DFT results

formula & space group & case & theory & result \\
\hline
triclinic Ga$_3$AlIn$_2$Sb$_3$As$_3$ & P1 & - & SevenNet-l3i5 (machine-learned potential) & heat of formation -0.22 eV/atom \\
orthorhombic AuAsTe & Pnma & point defect As$_{i}$ (q = 0), 24-atom cell & PBEsol & DOS within ~0.4 eV of E$_F$ 0.323 states/eV per atom \\
orthorhombic Hf$_3$Zr$_2$MnGaSb$_2$ & Amm2 & - & r²SCAN & heat of formation -0.50 eV/atom \\
Ru2B3 & P63/mmc & - & r²SCAN & DOS within ~0.4 eV of E$_F$ 0.201 states/eV per atom \\